WV₂C₂ (R3̄m, No. 166)
functional: hybrid DFT (HSE06)
DOS near E_F (about ±0.2 eV): 0.566 states/eV per atom
G_VRH: 145.0 GPa
VRH Young's modulus: 371.6 GPa
elastic modulus C11: 539.1 GPa
elastic modulus C12: 143.4 GPa
elastic modulus C13: 176.3 GPa

RuNi₂Cu (P6̄m2, No. 187), -2.25% uniaxial strain along [1-100], other dimensions held
functional: DFT (r2SCAN)
DOS near E_F (about ±0.2 eV): 0.978 states/eV per atom
average Fermi velocity: 3.479 10⁵ m/s
Drude plasma energy ħω_p averaged over directions: 6.247 eV
mean ρ_0 × λ over crystal directions: 6.384 10⁻¹⁶ Ω m²
E(ε) − E(0): 6.711 meV atom⁻¹
uniaxial stress (tension positive): -8.661 GPa

Ag₄NiAu (P4/mmm, No. 123), on the lattice of Rh4NiAu
functional: HISS
DOS near E_F (about ±0.2 eV): 0.226 states/eV per atom

CuSiSO₂ (Pmc2₁, No. 26), at 2 GPa
functional: rMS-RPBEl
DOS near E_F (about ±0.2 eV): 0.299 states/eV per atom
spin polarization P close to the Fermi level: -72.30 %

SrAg₂GaZn (Imm2, No. 44)
functional: hybrid DFT (HSE06)
DOS near E_F (about ±0.2 eV): 0.371 states/eV per atom

HfMoS₃Te (P3m1, No. 156), +1.6% biaxial strain in the (0001) plane, other dimensions held
functional: optPBE-vdW
DOS near E_F (about ±0.2 eV): 0.354 states/eV per atom
E(ε) − E(0): 6.407 meV atom⁻¹
mean in-plane normal stress in the tension-positive convention: 2.924 GPa

Hf₂TaVC₄ (Cmmm, No. 65), on the lattice of Hf2TaNbC4
functional: HSE12s+SOC
remark: doubtful: the cells may be in different spin or electronic states, so their differences needn't come from the stated change
DOS near E_F (about ±0.2 eV): 0.202 states/eV per atom

TaVGa (Imma, No. 74)
functional: DFT (PBEsol)
DOS near E_F (about ±0.2 eV): 0.733 states/eV per atom

orthorhombic RuB₂
functional: vdW-DF-cx
DOS near E_F (about ±0.2 eV): 0.216 states/eV per atom

La₃YO (Pm3̄m, No. 221), on the lattice of La3InO
functional: DFT (PBEsol)
remark: doubtful
DOS near E_F (about ±0.2 eV): 0.821 states/eV per atom

HfCoGa5 (P4/mmm)
functional: hybrid DFT (HSE06)
remark: doubtful: the k-mesh, or the interpolation on it, may be too coarse
DOS near E_F (about ±0.2 eV): 0.298 states/eV per atom

CuAl2-type Ta2Ni (I4/mcm), +1.5% biaxial strain in the (001) plane
functional: BEEF-vdW
DOS near E_F (about ±0.2 eV): 1.010 states/eV per atom
E(ε) − E(0): 8.580 meV atom⁻¹
mean in-plane normal stress in the tension-positive convention: 5.782 GPa

Sn₃Se₄Te₂ (P3m1, No. 156)
functional: rVV10
DOS near E_F (about ±0.2 eV): 0.397 states/eV per atom
G_VRH: 7.80 GPa
VRH Young's modulus: 21.36 GPa
elastic modulus C11: 61.97 GPa
elastic modulus C12: 27.82 GPa
elastic modulus C13: 28.18 GPa

CoMn (R3̄m, No. 166)
functional: DFT (PBEsol)
DOS near E_F (about ±0.2 eV): 1.619 states/eV per atom
average Fermi velocity: 2.601 10⁵ m/s

SrPdZnGa₂ (I4̄m2, No. 119)
functional: GAM
DOS near E_F (about ±0.2 eV): 0.414 states/eV per atom

As2O2Se (I4/mmm)
functional: MS2
DOS near E_F (about ±0.2 eV): 0.054 states/eV per atom

ScPtGa (P6̄m2, No. 187)
functional: LAK
DOS near E_F (about ±0.2 eV): 0.522 states/eV per atom
average Fermi velocity: 4.687 10⁵ m/s

V₄Si₃Ge (R3, No. 146)
functional: DFT (PBEsol)
DOS near E_F (about ±0.2 eV): 0.511 states/eV per atom

HfZrZn₂Cu₂Al₂ (P4̄m2, No. 115)
functional: r2SCAN+SOC
DOS near E_F (about ±0.2 eV): 0.282 states/eV per atom

Ir₄NiAu (P4/mmm, No. 123)
functional: WC
DOS near E_F (about ±0.2 eV): 1.144 states/eV per atom

ZrTaRu (I4mm, No. 107)
functional: hybrid DFT (HSE06)
DOS near E_F (about ±0.2 eV): 0.289 states/eV per atom
average Fermi velocity: 7.280 10⁵ m/s

LaPt₂Al₂ (P4/mmm, No. 123), on the lattice of LaPt2Zn2
functional: DFT (r2SCAN)
DOS near E_F (about ±0.2 eV): 0.574 states/eV per atom
Drude plasma energy ħω_p averaged over directions: 5.938 eV
free-carrier plasma energy in the ab plane: 6.814 eV
Drude plasma frequency for light polarized along c: 3.594 eV
mean ρ_0 × λ over crystal directions: 9.723 10⁻¹⁶ Ω m²
ab-plane ρ × λ: 7.592 10⁻¹⁶ Ω m²

HfCu₂ (P6/mmm, No. 191)
functional: HISS
DOS near E_F (about ±0.2 eV): 0.335 states/eV per atom
average Fermi velocity: 6.036 10⁵ m/s

Ti2ZnN (P63/mmc), -1.2% uniaxial strain along [1-100]
functional: DFT (PBEsol)
DOS near E_F (about ±0.2 eV): 0.557 states/eV per atom
E(ε) − E(0): 1.725 meV atom⁻¹
uniaxial stress (tension positive): -3.302 GPa

VW₂ (I4/mmm, No. 139), +4.5% shear strain between [001] and [110]
functional: optB88-vdW
DOS near E_F (about ±0.2 eV): 0.472 states/eV per atom
average Fermi velocity: 6.710 10⁵ m/s
E(ε) − E(0): 9.154 meV atom⁻¹
σ_shear: 4.194 GPa

TiVTaS₆ (P3m1, No. 156), on the lattice of TiSnTaS6
functional: BEEF-vdW
remark: doubtful: it relaxed to a cell whose proportions differ from the given one's by over 8%
DOS near E_F (about ±0.2 eV): 0.489 states/eV per atom
spin polarization P close to the Fermi level: 42.08 %
largest on-site spin moment: 1.217 μ_B

IrRu₂ (Immm, No. 71)
functional: DFT (r2SCAN)
DOS near E_F (about ±0.2 eV): 0.910 states/eV per atom
average Fermi velocity: 6.011 10⁵ m/s
Drude plasma energy ħω_p averaged over directions: 9.565 eV
mean ρ_0 × λ over crystal directions: 4.201 10⁻¹⁶ Ω m²

LaCu₂HgSi (I4mm, No. 107)
functional: HISS
DOS near E_F (about ±0.2 eV): 0.369 states/eV per atom

CaTi₂N₃ (Immm, No. 71)
functional: DFT (PBEsol)
DOS near E_F (about ±0.2 eV): 0.368 states/eV per atom
G_VRH: 103.3 GPa
VRH Young's modulus: 260.2 GPa
Drude plasma energy ħω_p averaged over directions: 2.984 eV
mean ρ_0 × λ over crystal directions: 20.32 10⁻¹⁶ Ω m²
Poisson's ratio (Voigt–Reuss–Hill average): 0.260

L10 VPt
functional: DFT (r2SCAN)
DOS near E_F (about ±0.2 eV): 0.623 states/eV per atom
average Fermi velocity: 4.926 10⁵ m/s

PtZn₂ (P3̄m1, No. 164), on the lattice of PtAu2
functional: r2SCAN+rVV10+SOC
DOS near E_F (about ±0.2 eV): 0.452 states/eV per atom
average Fermi velocity: 7.464 10⁵ m/s

SnGe3 (P-4m2)
functional: hybrid DFT (HSE06)
DOS near E_F (about ±0.2 eV): 0.010 states/eV per atom